Calculated properties

- Si in P21/m, neutral Si vacancy (site 1 of 9), 36-atom cell, from the pure elements: HSE06 (remark: doubtful: the cell, or its vacuum, may be too small for this result) E_f 2.37 eV
- rhombohedral Sr4Te3 in R-3m, (11-20)-oriented surface, 11.5 Å film: r2SCAN+SOC (remark: doubtful: it includes the strain energy of another functional's geometry) surface energy γ 0.57 J m-2
- Y2GeO5 in C2/c: PBEsol formation energy per atom -2.99 eV/atom
- tetragonal HfV2Ga4 in I4/mmm, neutral vanadium antisite on the hafnium site, 28-atom cell, from the pure elements: PBEsol E_f 1.52 eV